Relaxed structures from a DFT study of an ordered monolayer of the thiol C4H10S (R-SH → RS* + ½ H2, R = butyl) on bare CoSi2(111), ending in a Si-Co-Si trilayer

They can include metastable forms, forms that only their symmetry keeps from distorting, and reference structures, such as a clean host or a free molecule. Many lattices were held, and may come from another functional. Learned potentials proposed many of the starting structures, and made any amorphous part.

A slab (8 C, 9 Co, 18 H, 2 S and 18 Si atoms), relaxed in rev-vdW-DF2 with the first 9 atoms held:
55
Lattice="-5.6293 3.2501 0 0 -6.5001 0 0 0 36" pbc="T T F"
Si -1.876 -3.25 1
Si -3.753 0 1
Si 0 0 1
Co 0 -4.333 1.766
Co -1.877 -1.083 1.766
Co -3.753 2.167 1.766
Si -3.753 -2.167 2.532
Si 0 -2.167 2.532
Si -1.877 1.083 2.532
Si -5.626 -1.108 4.042
Si -1.873 -1.082 4.042
Si -3.768 2.15 4.045
Co -3.733 -2.172 4.887
Co -0.016 -2.198 4.892
Co -1.89 1.091 4.909
Si -5.626 3.243 5.646
Si -1.877 -3.256 5.73
Si -3.757 -0.009 5.701
Si -1.906 -5.392 7.203
Si -3.696 -2.178 7.173
Si -5.618 1.032 7.179
Co -5.627 3.246 7.94
Co -3.784 -0.009 8.084
Co -1.894 -3.241 8.206
Si -5.625 -1.171 8.638
Si -1.815 -1.049 8.607
Si -3.84 2.209 8.623
S -3.039 -0.22 10.244
S -0.901 -3.257 10.328
H -3.161 -2.475 11.132
H -4.717 -1.637 11.292
C -3.632 -1.523 11.405
H -1.131 -5.357 11.518
H -2.621 -4.409 11.615
C -1.524 -4.342 11.688
C -3.237 -1.014 12.79
H -2.138 -0.895 12.823
H -3.639 0.009 12.909
C -1.091 -3.791 13.041
H -5.627 -0.44 13.076
H -1.475 -2.77 13.174
H -3.293 -2.879 13.906
H -1.157 -5.714 14.02
H -4.787 -1.987 13.955
C -3.697 -1.861 13.978
H -2.676 -4.841 14.069
C -1.584 -4.705 14.169
C -3.273 -1.215 15.299
H -2.177 -1.11 15.357
H -3.7 -0.203 15.397
C -1.265 -4.217 15.58
H -0.185 -4.071 15.724
H -1.757 -3.258 15.793
H -3.603 -1.804 16.169
H -1.606 -4.942 16.336

A slab (8 C, 9 Co, 18 H, 2 S and 18 Si atoms), relaxed in rev-vdW-DF2 with the first 9 atoms held:
55
Lattice="-5.6293 3.2501 0 0 -6.5001 0 0 0 36" pbc="T T F"
Si -1.876 -3.25 1
Si -3.753 0 1
Si 0 0 1
Co 0 -4.333 1.766
Co -1.877 -1.083 1.766
Co -3.753 2.167 1.766
Si -3.753 -2.167 2.532
Si 0 -2.167 2.532
Si -1.877 1.083 2.532
Si -0.009 -4.32 4.043
Si -1.907 -1.083 4.041
Si -3.76 2.16 4.044
Co -1.865 -5.417 4.891
Co -3.774 -2.183 4.909
Co -0.028 -2.148 4.888
Si -3.765 0.006 5.647
Si -1.883 -3.25 5.701
Si -0.011 0.002 5.73
Si -1.856 -5.385 7.175
Si -3.78 -2.207 7.202
Si -0.038 -2.113 7.173
Co -3.772 0.002 7.94
Co -1.876 -3.277 8.079
Co -0.024 -0.022 8.212
Si -1.962 -1.053 8.608
Si -5.578 -1.037 8.635
Si -3.772 2.068 8.623
S -2.078 -2.528 10.243
S -0.516 -5.646 10.326
H -0.073 -1.497 11.14
H -0.007 -3.265 11.292
C -0.656 -2.387 11.408
H -4.211 -1.556 11.523
H -4.29 -3.321 11.609
C -4.895 -2.405 11.686
C -1.295 -2.309 12.792
H -1.952 -1.42 12.828
H -1.976 -3.173 12.908
C -5.591 -2.311 13.039
H -0.598 -4.666 13.077
H -0.652 0.095 13.169
H -5.283 1.828 13.91
C -0.334 -2.282 13.981
H -3.897 -1.402 14.023
H -5.308 0.087 13.957
H -3.888 -3.154 14.069
C -4.554 -2.278 14.169
C -1.104 -2.24 15.303
H -1.77 -3.114 15.398
H -1.742 -1.343 15.362
C -5.141 -2.25 15.579
H -0.194 -4.65 15.716
H -0.078 -6.415 15.796
H -0.43 -2.236 16.173
H -4.345 -2.163 16.336

A slab (8 C, 9 Co, 18 H, 2 S and 18 Si atoms), relaxed in rev-vdW-DF2 with the first 9 atoms held:
55
Lattice="-5.6293 3.2501 0 0 -6.5001 0 0 0 36" pbc="T T F"
Si -1.876 -3.25 1
Si -3.753 0 1
Si 0 0 1
Co 0 -4.333 1.766
Co -1.877 -1.083 1.766
Co -3.753 2.167 1.766
Si -3.753 -2.167 2.532
Si 0 -2.167 2.532
Si -1.877 1.083 2.532
Si -5.621 -1.095 4.042
Si -1.883 -1.088 4.045
Si -3.762 2.14 4.043
Co -1.862 -5.411 4.89
Co -3.753 -2.199 4.887
Co -0.022 -2.173 4.907
Si -3.75 -0.011 5.636
Si -1.88 -3.261 5.72
Si -5.626 3.243 5.706
Si -1.832 -5.42 7.172
Si -3.722 -2.229 7.173
Si -0.038 -2.166 7.198
Co -3.752 -0.017 7.929
Co -0.006 -0.001 8.104
Co -1.909 -3.263 8.186
Si -5.568 -1.063 8.59
Si -1.952 -1.05 8.6
Si -3.768 2.065 8.635
S -1.396 -4.157 10.275
S -5.012 2.793 10.34
H -3.078 -2.338 10.662
H -4.541 -1.409 10.848
C -4.062 -2.347 11.15
H -5.337 0.274 11.571
C -0.786 -3.16 11.705
H -1.274 -2.173 11.706
C -3.946 -2.428 12.686
H -0.621 -4.956 12.887
H -4.294 1.951 12.884
C -1.073 -3.96 12.977
H -2.884 -2.418 12.96
H -2.15 -4.157 13.072
H -4.341 -1.498 13.118
H -0.083 -0.321 13.19
C -4.623 -3.615 13.371
H -5.082 0.192 14.062
C -0.531 -3.242 14.217
H -0.99 -2.238 14.281
C -4.329 -3.676 14.875
H -3.437 -4.284 15.075
H -4.143 -2.673 15.293
H -0.545 -5.059 15.436
H -5.158 2.377 15.443
C -0.725 -3.98 15.544
H -1.741 -3.851 15.94
H -0.029 -3.602 16.309

A slab (8 C, 12 Co, 18 H, 2 S and 24 Si atoms), relaxed in rev-vdW-DF2 with the first 12 atoms held:
64
Lattice="-7.5057 0 0 0 -6.5001 0 0 0 36" pbc="T T F"
Si -5.629 -3.25 1
Si -1.876 -3.25 1
Si -3.753 0 1
Si 0 0 1
Co -3.753 -4.333 1.766
Co 0 -4.333 1.766
Co -5.629 -1.083 1.766
Co -1.877 -1.083 1.766
Si -5.629 -5.417 2.532
Si -1.877 -5.417 2.532
Si -3.753 -2.167 2.532
Si 0 -2.167 2.532
Si -7.499 -4.338 4.029
Si -3.748 -4.341 4.029
Si -1.873 -1.096 4.05
Si -5.63 -1.101 4.052
Co -5.625 -5.405 4.87
Co -1.87 -5.4 4.87
Co -3.751 -2.196 4.906
Co -0.003 -2.193 4.92
Si -7.5 -0.007 5.677
Si -3.746 -0.013 5.662
Si -5.631 -3.251 5.757
Si -1.88 -3.251 5.761
Si -1.86 -5.418 7.149
Si -5.605 -5.418 7.151
Si -3.751 -2.211 7.221
Si -0.008 -2.203 7.235
Co -7.501 -0.006 7.988
Co -3.747 -0.029 7.961
Co -5.652 -3.261 8.163
Co -1.924 -3.261 8.197
Si -5.642 -1.021 8.631
Si -3.747 -4.439 8.675
Si -0.005 -4.415 8.663
Si -1.879 -1.001 8.656
S -5.107 -3.897 10.341
S -1.053 -3.423 10.346
H -3.705 -1.945 10.661
H -1.087 -5.684 11.231
H -2.701 -4.932 11.333
C -4.343 -2.551 11.327
H -6.088 -1.269 11.273
C -1.625 -4.755 11.49
C -5.386 -1.689 12.021
H -4.079 -6.489 12.054
H -3.701 -3.05 12.07
H -6.368 -5.676 12.656
H -5.997 -2.302 12.71
C -4.704 -0.548 12.774
C -1.316 -4.282 12.909
H -0.232 -4.095 12.998
H -1.804 -3.306 13.092
C -5.707 -6.103 13.425
H -4.014 -0.965 13.532
H -1.328 -6.272 13.762
H -2.85 -5.395 13.944
H -5.211 -5.265 13.944
C -1.755 -5.277 13.986
H -6.335 -0.13 14.164
C -1.338 -4.829 15.386
H -0.243 -4.739 15.465
H -1.77 -3.843 15.628
H -1.674 -5.539 16.156

A slab (8 C, 12 Co, 18 H, 2 S and 24 Si atoms), relaxed in rev-vdW-DF2 with the first 12 atoms held:
64
Lattice="3.7529 6.5001 0 -3.7529 6.5001 0 0 0 36" pbc="T T F"
Si 0 0 1
Si -1.876 3.25 1
Si 1.877 3.25 1
Si 0 6.5 1
Co 0 2.167 1.766
Co -1.877 5.417 1.766
Co 1.876 5.417 1.766
Co 0 8.667 1.766
Si 0 4.333 2.532
Si -1.877 7.583 2.532
Si 1.876 7.583 2.532
Si 0 10.834 2.532
Si 0.006 2.155 4.031
Si -1.872 5.404 4.032
Si 1.886 5.419 4.058
Si 0.011 8.669 4.059
Co -0.016 4.315 4.869
Co -1.89 7.566 4.869
Co 1.902 7.6 4.919
Co 0.022 10.849 4.919
Si 0.01 6.5 5.645
Si -1.868 9.75 5.651
Si -0.001 0.003 5.76
Si 1.873 9.754 5.761
Si 0.015 4.309 7.147
Si -1.862 7.559 7.146
Si 1.922 7.606 7.235
Si 0.04 10.857 7.235
Co 0.028 6.495 7.94
Co -1.854 9.744 7.95
Co -0.002 0.037 8.215
Co -1.882 3.29 8.214
Si 1.812 5.378 8.639
Si -0.065 8.628 8.627
Si 0.089 2.218 8.675
Si -1.781 5.469 8.672
S -1.067 3.068 10.384
S -2.914 6.349 10.377
H 1.887 7.3 10.701
H 0.074 10.581 10.766
C 1.815 8.227 11.295
H 0.747 8.506 11.317
C 0.011 11.519 11.341
H 2.696 5.288 11.399
H -2.075 4.571 12.641
H -0.34 1.22 12.657
C 2.366 8.065 12.706
C 0.629 11.405 12.732
H 1.494 6.106 13.018
H -1.362 2.545 13.213
H -3.085 5.902 13.206
H -0.197 9.449 13.156
C 1.519 7.086 13.528
H 0.47 7.433 13.545
C -0.16 10.446 13.63
H -1.21 10.782 13.692
H 3.09 6.627 14.969
C 2.03 6.921 14.959
H 1.484 10.028 15.003
C 0.428 10.337 15.036
H 1.463 6.152 15.506
H 1.945 7.862 15.523
H -0.119 9.602 15.647
H 0.388 11.304 15.561

A slab (8 C, 12 Co, 18 H, 2 S and 24 Si atoms), relaxed in rev-vdW-DF2 with the first 12 atoms held:
64
Lattice="-7.5057 0 0 0 -6.5001 0 0 0 36" pbc="T T F"
Si -5.629 -3.25 1
Si -1.876 -3.25 1
Si -3.753 0 1
Si 0 0 1
Co -3.753 -4.333 1.766
Co 0 -4.333 1.766
Co -5.629 -1.083 1.766
Co -1.877 -1.083 1.766
Si -5.629 -5.417 2.532
Si -1.877 -5.417 2.532
Si -3.753 -2.167 2.532
Si 0 -2.167 2.532
Si -3.765 -4.313 4.047
Si -5.632 -1.098 4.042
Si -1.876 -1.09 4.035
Si -0.005 -4.377 4.058
Co -0.001 -2.204 4.847
Co -5.613 -5.447 4.912
Co -1.915 -5.432 4.893
Co -3.749 -2.119 4.881
Si -5.617 -3.255 5.626
Si -1.897 -3.259 5.646
Si -0.014 -0.02 5.609
Si -3.756 -6.497 5.794
Si -0.033 -2.213 7.144
Si -1.912 -5.446 7.221
Si -3.758 -2.122 7.183
Si -5.605 -5.445 7.251
Co -1.898 -3.279 7.928
Co -5.63 -3.237 7.9
Co -0.007 -0.015 7.878
Co -3.734 -0.014 8.259
Si -3.78 -4.264 8.62
Si -1.788 -1.143 8.631
Si -7.478 -4.331 8.693
Si -5.759 -1.153 8.697
S -4.584 -0.298 10.382
H -1.624 -5.883 10.647
H -3.803 -2.579 10.562
S -7.398 -4.213 10.856
H -2.273 -4.333 11.244
C -3.883 -1.741 11.278
C -1.448 -5.054 11.357
H -2.858 -1.458 11.579
H -5.803 -2.227 12.129
H -0.607 -1.039 12.189
H -4.334 -4.23 12.302
C -4.756 -2.124 12.467
H -6.868 -6.397 12.69
C -1.366 -5.6 12.779
C -0.378 -0.254 12.938
H -2.382 -5.942 13.062
C -4.298 -3.449 13.085
H -4.741 -1.319 13.227
H -3.242 -3.365 13.403
H -1.113 -4.786 13.487
H -6.215 -4.001 13.954
C -5.164 -3.885 14.266
C -0.403 -0.85 14.344
H -7.19 -1.676 14.446
H -1.405 -1.244 14.591
H -4.826 -4.851 14.674
H -5.133 -3.146 15.083
H -0.152 -0.089 15.101

A slab (8 C, 15 Co, 18 H, 2 S and 30 Si atoms), relaxed in rev-vdW-DF2 with the first 15 atoms held:
73
Lattice="-9.3821 3.2501 0 0 -6.5001 0 0 0 36" pbc="T T F"
Si -5.629 -3.25 1
Si -1.876 -3.25 1
Si -7.506 0 1
Si -3.753 0 1
Si 0 0 1
Co -3.753 -4.333 1.766
Co 0 -4.333 1.766
Co -5.629 -1.083 1.766
Co -1.877 -1.083 1.766
Co -7.506 2.167 1.766
Si -1.877 -5.417 2.532
Si -7.506 -2.167 2.532
Si -3.753 -2.167 2.532
Si 0 -2.167 2.532
Si -5.629 1.083 2.532
Si -3.733 -4.365 4.042
Si -1.899 -1.111 4.039
Si -7.508 2.157 4.034
Si -9.37 -1.087 4.053
Si -5.649 -1.085 4.055
Co -1.847 -5.452 4.88
Co -7.512 -2.196 4.933
Co -3.78 -2.194 4.874
Co -0.007 -2.141 4.89
Co -5.633 1.103 4.886
Si -1.884 -3.271 5.664
Si -7.515 0.003 5.678
Si -3.751 -0.008 5.677
Si -5.644 -3.254 5.761
Si -9.376 3.248 5.781
Si -1.839 -5.471 7.189
Si -3.798 -2.216 7.165
Si -0.042 -2.15 7.187
Si -5.609 1.094 7.184
Si -7.511 -2.219 7.259
Co -1.89 -3.274 7.963
Co -7.507 -0.015 7.968
Co -3.735 -0.041 7.99
Co -5.595 -3.256 8.221
Co -9.368 3.243 8.266
Si -3.671 -4.401 8.638
Si -0.004 -4.253 8.648
Si -5.613 -1.011 8.648
Si -7.511 2.067 8.711
Si -1.979 -1.188 8.759
S -6.137 -3.914 10.383
S -0.626 -0.552 10.414
H -2.318 -5.329 10.586
H -7.481 -1.925 10.697
C -1.646 -5.806 11.32
H -5.046 -1.359 11.252
H -0.119 -4.276 11.381
C -6.855 -2.537 11.367
H -2.272 -3.167 11.837
C -5.764 -1.699 12.026
H -6.958 0.097 12.009
H -2.269 0.095 12.006
C -0.837 -4.76 12.073
H -7.506 -3.018 12.117
H -4.612 0.813 12.494
C -1.745 -3.676 12.667
H -5.185 -2.319 12.737
C -6.347 -0.472 12.735
H -0.24 -5.236 12.873
H -0.18 -2.175 12.876
H -2.525 -4.146 13.294
C -5.258 0.436 13.304
C -0.959 -2.656 13.491
H -7.033 -0.797 13.539
H -5.688 1.309 13.82
H -1.617 -1.863 13.884
H -4.623 -0.104 14.027
H -0.463 -3.136 14.351

A slab (8 C, 15 Co, 18 H, 2 S and 30 Si atoms), relaxed in rev-vdW-DF2 with the first 15 atoms held:
73
Lattice="-9.3821 3.2501 0 0 -6.5001 0 0 0 36" pbc="T T F"
Si -5.629 -3.25 1
Si -1.876 -3.25 1
Si -7.506 0 1
Si -3.753 0 1
Si 0 0 1
Co -3.753 -4.333 1.766
Co 0 -4.333 1.766
Co -5.629 -1.083 1.766
Co -1.877 -1.083 1.766
Co -7.506 2.167 1.766
Si -1.877 -5.417 2.532
Si -7.506 -2.167 2.532
Si -3.753 -2.167 2.532
Si 0 -2.167 2.532
Si -5.629 1.083 2.532
Si -3.735 -4.345 4.044
Si -9.374 -1.074 4.047
Si -5.627 -1.105 4.046
Si -1.879 -1.075 4.046
Si -7.515 2.152 4.044
Co -5.624 1.073 4.848
Co -1.85 -5.408 4.912
Co -7.515 -2.183 4.887
Co -3.74 -2.181 4.888
Co -0.023 -2.155 4.915
Si -5.628 -3.263 5.697
Si -7.506 0 5.674
Si -3.748 -0.001 5.683
Si -9.377 -3.245 5.761
Si -1.882 -3.248 5.759
Si -5.619 1.07 7.14
Si -1.849 -5.384 7.214
Si -7.497 -2.188 7.189
Si -3.751 -2.19 7.191
Si -0.021 -2.129 7.217
Co -5.625 -3.242 8.026
Co -7.505 -0.008 7.977
Co -3.74 -0.012 7.992
Co -1.895 -3.297 8.16
Co -9.359 3.216 8.171
Si -3.842 -4.41 8.694
Si -5.63 -1.056 8.684
Si -1.93 -1.055 8.672
Si -9.313 -1.044 8.67
Si -7.421 2.097 8.666
S -0.191 -5.701 10.348
S -1.677 -2.487 10.328
H -4.076 -2.296 10.615
H -7.184 -2.172 10.615
C -8.007 -2.411 11.312
C -3.228 -2.362 11.316
H -7.945 1.928 11.319
H -3.066 -0.243 11.637
H -5.643 -3.688 11.694
H -3.303 -3.317 11.866
C -7.761 -3.736 12.024
H -8.112 -1.57 12.019
C -3.181 -1.158 12.249
H -6.19 0.49 12.433
C -6.329 -3.845 12.545
H -4.169 -1.079 12.742
H -1.117 -1.436 12.812
H -8.483 2.636 12.851
C -6.049 1.293 13.177
H -6.129 -3.035 13.271
C -2.08 -1.223 13.308
H -1.744 -5.576 13.442
H -5.015 1.227 13.549
H -2.273 -2.075 13.986
H -6.726 1.095 14.024
C -1.964 0.073 14.11
H -2.904 0.299 14.641
H -1.162 0.016 14.861

A slab (8 C, 15 Co, 18 H, 2 S and 30 Si atoms), relaxed in rev-vdW-DF2 with the first 15 atoms held:
73
Lattice="-9.3821 3.2501 0 0 -6.5001 0 0 0 36" pbc="T T F"
Si -5.629 -3.25 1
Si -1.876 -3.25 1
Si -7.506 0 1
Si -3.753 0 1
Si 0 0 1
Co -3.753 -4.333 1.766
Co 0 -4.333 1.766
Co -5.629 -1.083 1.766
Co -1.877 -1.083 1.766
Co -7.506 2.167 1.766
Si -1.877 -5.417 2.532
Si -7.506 -2.167 2.532
Si -3.753 -2.167 2.532
Si 0 -2.167 2.532
Si -5.629 1.083 2.532
Si -3.768 -4.357 4.043
Si -0.01 -4.325 4.033
Si -5.609 -1.108 4.047
Si -1.86 -1.071 4.047
Si -7.53 2.175 4.057
Co -1.882 -5.386 4.896
Co -3.712 -2.195 4.873
Co -0.01 -2.175 4.932
Co -7.518 -2.147 4.874
Co -5.657 1.063 4.881
Si -5.623 -3.251 5.635
Si -0.013 -6.487 5.698
Si -7.528 0.004 5.74
Si -3.756 -0.014 5.659
Si -1.867 -3.243 5.78
Si -1.898 -5.385 7.199
Si -3.72 -2.201 7.181
Si -7.487 -2.115 7.16
Si -5.702 1.048 7.177
Si -9.377 1.081 7.249
Co -5.631 -3.27 7.928
Co -3.776 -0.01 7.949
Co -9.371 -3.25 8.012
Co -7.514 -0.007 8.219
Co -1.854 -3.227 8.259
Si -9.367 -1.166 8.638
Si -5.575 -1.158 8.625
Si -3.88 -4.415 8.696
Si -1.886 -0.981 8.671
Si -7.492 2.306 8.756
S -2.561 -3.813 10.361
S -7.179 0.79 10.357
H -3.989 -1.858 10.555
H -0.156 -2.163 10.887
H -9.198 -1.336 11.245
C -3.472 -2.51 11.279
C -8.658 0.743 11.458
H -5.212 -3.705 11.676
H -2.706 -1.901 11.791
C -8.851 -0.651 12.045
H -8.441 1.485 12.247
C -4.457 -3.139 12.254
H -5.618 -1.328 12.446
H -7.881 -1.052 12.386
H -1.412 -5.817 12.674
H -3.942 -3.871 12.904
H -1.355 -3.327 12.948
C -5.151 -2.079 13.112
C -0.469 -3.932 13.206
C -0.91 -5.358 13.542
H -6.976 -3.215 13.455
H -4.395 -1.533 13.707
H -0.045 -5.989 13.805
C -6.202 -2.688 14.038
H -0.017 -3.45 14.093
H -1.61 -5.377 14.392
H -6.704 -1.921 14.648
H -5.748 -3.42 14.726
